Simulation summary

## TiCu4 [Pnma], r2SCAN structure, axes b < a < c
HSE06 hybrid DFT results
mean Fermi velocity: 4.45 ×10⁵ m/s

## scission of the Si-N bond of Si(NH$_2$)$_3$-NH$_2$ (a Si3N4 model cluster) by HF$_2$⁻ in aqueous solution, 3 further explicit waters, etchant at 1 mol/L, associative path
DLPNO-CCSD(T)/CBS//B3LYP-D4 plus ωB97M-V/SMD solvation results
remark: this method missed its lab check; ωB97M-V's Si-N barriers are far below those from measured etch rates
Gibbs energy barrier at 25 °C (largest rise from the reactants or any minimum reached first): 38.1 kJ/mol
log10 of the Eyring rate per bond in s⁻¹ (25 °C, 1 mol/L of etchant): 6.1

## amorphous InGaZnO$_4$ with a low mass density of 5.53 g cm⁻³, O atom (bonded to 1 In, 2 Ga and 1 Zn at 1.92 to 2.28 Å), defect-free, quenched sample 2
r²SCAN with semicore states results
remark: such values missed their lab check; a learned potential made the glass
quadrupole coupling C_Q of ¹⁷O: 2.04 MHz

## gas-phase dissociative electron attachment e⁻ + ZrCl2(NMe2) → ZrCl(NMe2)⁻ + Cl
CCSD(T)//ωB97X-D3(BJ) results
remark: not checked against measurements
thermochemical threshold energy at 0 K: 4.49 eV

## NH$_3$ adlayer on the Al/Rh-terminated RhAl(110) surface, 1.01 nm² cell
RPBE//rev-vdW-DF2 results
remark: not checked against measurements; at best metastable in rev-vdW-DF2
mean adsorption energy per adsorbate (negative if bound) (5.9 per nm²): -0.04 eV

## SiO$_2$-on-silicon system with (110) substrate orientation, Si atom (bonded to 4 O at 1.57 to 1.74 Å; 2.3 Å from the defect's centre; 2.3 Å into the amorphous SiO2 from the interface) at interstitial H (charge +1; 1.2 Å into the amorphous SiO2 from the interface) in a stack
r²SCAN ΔSCF on HSE06 geometries results
remark: atoms' shifts narrowly missed their lab check; one small model of the interface; the frozen core made Si's shifts 12% too large in test molecules
core-level Si 2p binding-energy shift (relative to the same atom without the defect): 1.37 eV

## gaseous Ti(MeCp)Cl3⁻, doublet, anion of: trichloro(methylcyclopentadienyl)titanium
ωB97X-D3(BJ) results
Hirshfeld charge on the Ti atom: 0.26 e
Hirshfeld charge on the methylcyclopentadienyl ligand: -0.23 e
least positive Hirshfeld charge on one Cl atom: -0.35 e
most positive Hirshfeld charge on one Cl atom: -0.33 e
Hirshfeld spin population on the Ti atom: 0.86
Hirshfeld spin population on the methylcyclopentadienyl ligand: 0.04

## monoclinic (P21/c) ZrO2 with Y on 12.5% of the cation sites and compensating vacancies on 3.12% of the O sites, with the dopants filling adjacent cation planes in turn, normal to the polar phase's a axis, stress-free, Zr28Y4O62 cell
r2SCAN meta-GGA results
shortest edge of the pseudocubic cell: 5.203 Å
middle edge of the pseudocubic cell: 5.232 Å
longest edge of the pseudocubic cell: 5.365 Å

## Ge(100)-(2×1), with one OH and one H on each dimer, and every OH on the same side of the row, band of the Ge-O stretch of OH bonded to Ge (4 modes per cell), 1.3 nm² cell
rev-vdW-DF2 results
remark: not checked against measurements
infrared intensity (per cell, field normal to the surface): 89 km/mol

## hydroxylated ZnO (wurtzite) (0001), 5.6 bridging OH/nm^2, reaction O-ZnEt* + N2O → O-Zn(OEt)* + N2 (oxidant's insertion; following O-H* + ZnEt2 → O-ZnEt* + C2H6; the grafted Zn is bonded to one O and one OH of the surface), 1.08 nm² cell
rev-vdW-DF2//r²SCAN+rVV10 results
remark: not checked against measurements; the polar slab has an unscreened field
adsorption energy before reaction (negative if bound): -0.22 eV
reaction energy (from the separated reactants to the separated products): -2.50 eV
reaction energy (from the separated reactants to the adsorbed products, before desorption): -2.62 eV
desorption energy of the gaseous product: 0.12 eV

## Si(111), with one H on each top Si atom, etch step (*Si)Ge(OH)3 + HF(g) + H2O(g) → *SiH + GeF(OH)3(g) + H2O(g) (HF breaking the last Ge-Si back bond, with H2O as the proton's relay), 1.15 nm² cell
r²SCAN+rVV10 results
remark: not checked against measurements
co-adsorption energy of both molecules before reaction (negative if bound): -1.20 eV
reaction energy (from the separated reactants to the separated products): -0.07 eV
reaction energy (from the separated reactants to the adsorbed products, before desorption): -0.84 eV
desorption energy of both gaseous products: 0.77 eV

## gaseous ReI5, name: rhenium pentaiodide
B2GP-PLYP-D3(BJ)//ωB97X-D3(BJ) results
remark: not checked against measurements; includes a large, rough spin-orbit shift
vertical ionization energy: 8.23 eV

## Co_3/α-cristobalite SiO$_2$(101), F coverage 4.9 per nm², lowest form found, unreacted with the surface
DFT (PBEsol) results
remark: the same calculation in r2SCAN+rVV10 missed its lab check; rests on an intact structure that is metastable against reacting with the surface; the flat form isn't level
binding energy per atom against isolated adatoms (positive if bound): 2.34 eV
energy to detach one atom as an isolated adatom: 3.40 eV
energy per atom relative to the bulk metal: 3.31 eV
binding energy per atom against free atoms (positive if bound): 2.51 eV

## bare β-Si3N4(0001), C atom (in C3H9Si; bonded to 3 H and Si; C-Si 1.87 Å) of the adsorbed product of the step SiMe3(NMe2) → SiMe3* + NMe2*, coverage 0.67 per nm²
PBEsol ΔSCF on r²SCAN+rVV10 geometries results
remark: its lab check passed, but had no case like this; the surface is metastable, as it has a lower form; the product may have lower forms
core-level C 1s binding energy (from the vacuum level of the adsorbate-free surface, calibrated to one measured line): 289.82 eV

## single Co atom adsorbed on Mo(100)
DFT (PBEsol) results
remark: the same calculation in r2SCAN+rVV10 missed its lab check on barriers; functionals disagree on its spin
hopping diffusion barrier in the easiest direction: 1.056 eV
hopping diffusion barrier in the second easiest direction: 1.334 eV
barrier for exchange with a surface atom: 1.058 eV

## amorphous In-Ga-Zn oxide (In:Ga:Zn = 2:2:1), O atom (bonded to 1 In, 1 Ga and 1 Zn; 2.69 Å from the defect) at interstitial H (charge -1; as H on metal; nearest metals Ga at 1.8 Å, In at 1.9 Å, Ga at 2.8 Å, In at 3.1 Å and In at 3.3 Å)
r2SCAN meta-GGA results
remark: not checked against measurements; a learned potential made the glass; usually not the lowest form at this charge; without the cell's charged background, about 0.2 eV higher per unit of positive charge; with the core hole its sign may differ
initial-state O 1s binding-energy shift (relative to its element's mean in the defect-free film): -0.38 eV
initial-state O 1s binding-energy shift (relative to the same atom without the defect): -0.35 eV